Simulation summary

Compound  Space group  System  Method  Ionization energy [eV]
Li6 O6 U1  #166  (101̄1) face, 10.3 Å thin film  rVV10+SOC  4.56